β-Ga2O3 (C2/m), C on O's site next to Zn on Ga's site, charge +3, on the O site with 3 Ga at 1.84 to 1.94 Å and the Ga site with 4 O at 1.84 to 1.87 Å, atom: O with 1 C at 1.29 Å and 1 Ga at 2.12 Å, 1.3 Å from the defect
functional: r2SCAN ΔSCF
remark: such values missed their lab check
core-level O 1s binding-energy shift (relative to the same site in the perfect crystal): 2.73 eV
core-level O 1s binding-energy shift (relative to the mean over O's sites in the perfect crystal): 2.83 eV
initial-state part of the O 1s shift (relative to the same site in the perfect crystal): 2.25 eV
final-state (screening) part of the O 1s shift (relative to the same site in the perfect crystal): 0.48 eV

beta-Si₃N₄ (P6₃/m), Mg(Si)–Ti(Si), charge -1, spin 1/2, about C1 symmetry, nucleus: Si with 4 N at 1.72 to 1.74 Å, 1.74 Å from the atom with the most spin, the lower in isotropic coupling's size of 2 such
functional: hybrid DFT (HSE06)
remark: the isotropic part lacks core polarization
isotropic ²⁹Si hyperfine coupling a: 28.1 MHz
axial ²⁹Si hyperfine coupling b (A∥ = a + 2b): 0.41 MHz

single Mn adatom on 1.5% biaxially tensile-strained Ru(0001)
functional: DFT-PBEsol
remark: the same calculation in r2SCAN+rVV10 missed its lab check on metal adatoms
adsorption energy from the free atom (negative if bound): -4.044 eV

the aqueous cleavage of the Si-F bond of Si(SiH3)3-F (a cluster model of silicon after a halogen's etch) by acid hydrolysis with H3O⁺, 6 further explicit waters, etchant at 1 mol/L, direct path with no adduct
functional: ωB97M-V/SMD//B3LYP-D4
remark: this method missed its lab check; probably too high, as the hydronium must stay beside the bond
electronic energy of the reactant complex relative to the separated reactants: -31.1 kJ/mol
electronic energy of the transition state relative to the separated reactants (Si-O forms, Si-F breaks and 2 H transfers): 13.4 kJ/mol
electronic energy of the product complex relative to the separated reactants: -7.8 kJ/mol

the reaction AlH(CH2CHCH2)* → Al(CH2CHCH2)* + H* on Al-terminated NiAl(100)
functional: RPBE//rev-vdW-DF2
activation barrier from the adsorbed reactant: 0.27 eV

zircon-type HfSiO₄, Al(Si)–V(O), charge 0, spin 1/2, about Cs symmetry, nucleus: Al with 3 O at 1.72 Å, part of the defect and with the most spin
functional: DD-PBE0 on HSE06 geometries
remark: the isotropic part lacks core polarization
isotropic ²⁷Al hyperfine coupling a: 320 MHz
axial ²⁷Al hyperfine coupling b (A∥ = a + 2b): 26.7 MHz

bare (001) surface of monoclinic WO₃, etch step *OH + *OH → *O + H2O(g) (H2O forming from OH and a neighbouring OH; once the site has reacted with 2 HF), 1.08 nm² supercell
functional: ωB97M-V//r2SCAN+rVV10
remark: not checked against measurements; other bonds change too; the initial surface may have a lower form
reaction energy (to the separated products, at the best site found): 0.72 eV

Te1 Zn1, Ni(Zn), lowest-energy configuration for each charge state
functional: DFT (r2SCAN)
remark: not checked against measurements
lowest principal value of the elastic dipole (positive if it expands the crystal) (charge 0): -2.9 eV
middle principal value of the elastic dipole (positive if it expands the crystal) (charge 0): -2.9 eV
highest principal value of the elastic dipole (positive if it expands the crystal) (charge 0): 0.4 eV